DFT results

Within MACE-MPA-0 (machine-learned potential), orthorhombic ZrGeO4 (space group Pmn2_1) is found to have a formation energy of -2.53 eV/atom. Within r2SCAN+D4, a sheet of 4H-CdI2 (space group P63mc) (3 layers) is found to have a mean electron effective mass of 0.45 m_e.